{"compound": "Sc2Ni4SiGeC2", "space_group": "Amm2", "method": "PET-OMat-S (machine-learned potential)", "formation energy [eV/atom]": -0.45}
{"compound": "Cd2Hg2SeTe3", "space_group": "P1", "method": "DFT (r2SCAN)", "formation energy [eV/atom]": -0.39}
{"compound": "InGaAl2P4", "space_group": "R3m", "method": "DFT (LDA)", "remark": "doubtful: it includes the strain energy of another functional's geometry", "formation energy [eV/atom]": -0.43}
{"compound": "InB4N2As3", "space_group": "R3m", "method": "PET-OMat-S (machine-learned potential)", "formation energy [eV/atom]": 0.15}
{"compound": "SnSe (tin(II) selenide)", "space_group": "I4/mmm", "method": "DFT (LDA)", "formation energy [eV/atom]": -0.38, "measured": "SnSe (Pnma): formation enthalpy = -21.7 kcal/mol (298 K, hot-zone calorimetry)"}
{"compound": "BaCoC2O6", "space_group": "R-3m", "method": "r2SCAN-L", "remark": "doubtful: it includes the strain energy of another functional's geometry", "formation energy [eV/atom]": -1.78}
{"compound": "V2PdPtGe2", "space_group": "Pmc2_1", "method": "DFT-PBEsol", "remark": "not the ground state", "formation energy [eV/atom]": -0.39}
{"compound": "SrP6", "space_group": "Fddd", "method": "DFT (r2SCAN)", "formation energy [eV/atom]": -0.17}